Calculated properties

DFT (r2SCAN) gives the Fe1 Ti2 (110) surface in I4/mmm (12.5 Å film) a γ_surf of 2.11 J/m2.
DFT (PBEsol) gives Ge1 Si1 Ta1 in Fmm2 a calculated E_gap of 0.00 eV. Experiment gives Ge1 Si1 Ta1 (phase not stated) a band gap of 0 eV (metallic, no gap).
hybrid DFT (HSE06) predicts that Va_O^0 in As2 Mg1 O6 in P-31m (27-atom cell) has a calculated largest gap near E_F of 2.951 eV and a calculated energy of the lowest unoccupied state relative to the highest occupied state of 2.951 eV.
DFT (r2SCAN) predicts that the Ba1 Ir8 P4 (110) surface in I4/m (22.0 Å film) has a WF of 5.18 eV.
vdW-DF2 predicts that Nb_Ti in full-Heusler TiCo2Ga (1 in 8) has a near-Fermi-level density of states (DOS, window half-width ≈ 0.4 eV) of 0.572 states/eV per atom, a DOS spin polarization near E_F of 45.12 %, a net spin magnetization integrated over the cell of 8.956 μB and a highest spin magnetic moment among all atomic sites of 0.629 μB.
r2SCAN+SOC predicts that Sr_Ba in Ba2 Ni1 O6 Sb1 in I4/mmm (1 in 6) has a near-Fermi-level density of states (DOS, window half-width ≈ 0.4 eV) of 0.175 states/eV per atom.
WC gives Se_Sb in Bi1 La1 Sb1 Y1 in R3m (1 in 7) (remark: doubtful: it includes the strain energy of another functional's geometry) a substitutional energy of -1.69 eV.
DFT (PBEsol) predicts that Al1 Ga2 N4 P2 Sc3 in Cm has an electron effective mass m* of 0.46 m_e.